DFT results

When neutral Zn<sub>Sr</sub> in SrZn<sub>2</sub>InGa in I4mm, no. 107 (25-atom cell) is calculated with r2SCAN+SOC, the mean density of states in a window of roughly ±0.4 eV centred on E<sub>F</sub> is 0.338 states/eV per atom.